Computed values

hydrogen interstitial near the heterointerface of an amorphous Y2O3 film on amorphous SiO2 (site in a-SiO2 at 2.0 Å from interface no. 1, bound to 1 O in the +1 state and to 1 Si in the -1 state) was studied in r²SCAN (remark: one site in one model; shallow levels aren't counted; includes a wider rearrangement of the stack), where its stable charge state at the VBM of amorphous Y2O3 equals 1 e and its most stable charge state when EF lies at the CBM of a-Y2O3 equals -1 e.